When the lead cadmium tin telluride Pb3CdSn2Te6 in Pm is calculated with v2-sregTM, the density of states within about 0.4 eV of the Fermi level is 0.092 states/eV per atom. When a neutral Ti-on-Pt antisite (site 1 of 4) in TiPt9Pd2 in P4/mmm (24-atom cell) is calculated with GGA-PBEsol, the density of states within about 0.4 eV of the Fermi level is 1.112 states/eV per atom.